{"formula": "YbNi2As2", "sg": "I4/mmm", "xc": "HSE06 hybrid DFT", "DOS near EF (about ±0.2 eV) [states/eV per atom]": 0.349}
{"formula": "rhombohedral Ag2MnSeO6", "sg": "No. 146", "xc": "r2SCAN meta-GGA", "average electron effective mass [m_0]": 0.47}